DFT results

[RPBE//r²SCAN+rVV10] Si(100)-(2×1), with one H on each dimer atom, etch step (*Si)SiF3 + HF(g) + H2O(g) → *SiH + H2O(g) + SiF4(g) (HF breaking the last Si-Si back bond, with H2O as the proton's relay; once the site has reacted with 2 HF), 1.18 nm² cell (remark: r2SCAN+rVV10 missed its lab check on barriers): activation energy E_a, referenced to the adsorbed state = 1.54 eV, transition state energy with respect to the separated reactants = 1.38 eV, E_TS − E_products(ads) = 2.94 eV
[ωB97M-V//r²SCAN+rVV10] α-cristobalite SiO2(101) with 4.9 single silanols per nm², reaction O-SiMe3* + AlMe3 → O-AlMe2* + SiMe4 (inhibitor's displacement; following O-H* + SiMe3(NMe2) → O-SiMe3* + HNMe2; the grafted Si is bonded to one O of the surface), 1.63 nm² cell (remark: not checked against measurements): E_a (relative to the adsorbed state) = 2.19 eV, E_TS relative to separated reactants = 1.01 eV, barrier for the back reaction of the adsorbed products = 2.36 eV
[ωB97M-V//r²SCAN+rVV10] otherwise H-covered GaN(0001), reaction NH3(g) + CH3* → NH2* + CH4(g) (exchange with a surface group; the molecule's H atom bonds to the surface group's C atom, and the rest of the molecule stays on the surface) at a surface Ga atom, H on three top atoms in four, a neighbouring Ga bears H, 1.05 nm² cell (remark: not checked against measurements): E_a (relative to the adsorbed state) = 1.68 eV, E_TS relative to separated reactants = -0.29 eV, barrier for the back reaction of the adsorbed products = 0.38 eV
[HSE06-D3(BJ)//r²SCAN+rVV10 with a ωB97M-V cluster correction] otherwise H-covered Ge(001)-2×1, reaction Br* + H* → HBr(g) (recombinative desorption) at neighbouring atoms of two dimers in one row (Ge-Br and Ge-H), 2.56 nm² cell (remark: r2SCAN+rVV10 missed its lab check on barriers; no saddle was found): E_act = 2.65 eV
[rev-vdW-DF2//r²SCAN+rVV10] bare Mo(110) slab, reaction AlEt3 → C6H14Al* + H* (by C-H scission; AlEt3 = triethylaluminium), 1.12 nm² cell (remark: r2SCAN+rVV10 missed its lab check on barriers; a lower path may exist): activation energy E_a referenced to the adsorbed state = 0.41 eV, E_TS relative to the separated reactants = -1.85 eV
[HSE06-D3(BJ)//r²SCAN+rVV10] a-Si3N4 (NH2 areal density = 4.3 nm⁻², NH areal density = 4.3 nm⁻²), etch step (*N)3SiF + HF(g) → (*N)2SiF2 + *NH (HF breaking the Si-N back bond), at the Si that starts bonded to F at 1.60, N at 1.73, N at 1.76 and N at 1.78 Å, whose 1.78 Å bond breaks, 1.16 nm² cell (remark: r2SCAN+rVV10 missed its lab check on barriers; its edge-sharing tetrahedra may be unusually reactive; one patch of a glass that a learned potential made; one site of one small amorphous model; the surface is metastable, as it has a lower form): forward barrier from the adsorbed state = 1.33 eV, TS energy relative to isolated reactants = 0.57 eV, reverse barrier height = 2.50 eV
[rev-vdW-DF2//r²SCAN+rVV10] bare Ru(0001) slab, reaction Ru(C6H6)(chd) → Ru(chd)* + C6H6* (Ru(C6H6)(chd) = (benzene)(1,3-cyclohexadiene)ruthenium), 1.01 nm² cell (remark: r2SCAN+rVV10 missed its lab check on barriers; a higher saddle may lie on the way; crowded by its periodic images; the adsorbed molecule has a nearly broken bond; the saddle covers only part of the step): activation energy E_a referenced to the adsorbed state = 0.87 eV
[HSE06-D3(BJ)//r²SCAN+rVV10] clean Si(001)-2×1 with a single C atom immediately beneath the site, reaction AsH3(g) → AsH2* + H* (dissociative adsorption) at the two atoms of one dimer (bare Si and bare Si), 2.36 nm² cell (remark: r2SCAN+rVV10 missed its lab check on barriers): E_a (relative to the adsorbed state) = 0.52 eV, E_TS relative to separated reactants = -0.52 eV, activation energy of the reverse reaction = 2.30 eV